monoclinic La₁₅MoO₁₆Se₃S₈Cl [Pm] by r2SCAN (remark: the magnetic order is undecided) => magnetic moment 0.1 μ_B/atom
rhombohedral Sr₅Pt₂Ag₂Sb₄Cl₂ [R-3m] by r2SCAN => magnetic moment 0.0 μ_B/atom